{"formula": "Rb2PdBr3I", "sg": "Amm2, #38", "xc": "PET-MAD-S 1.6+D3(BJ) (machine-learned potential)", "bulk modulus [GPa]": 12}
{"formula": "MoSi2-type Ti2Pd", "case": "(101) facet, 11.8 Å film", "xc": "HSE06 hybrid DFT", "theoretical band gap [eV]": 0.0}